rutile SnO2 (P42/mnm), (100) surface, 4.8 Å film by PBEsol => theoretical smallest direct gap 1.963 eV; vs lab value: bulk SnO2 (rutile, P42/mnm): band gap 3.5 eV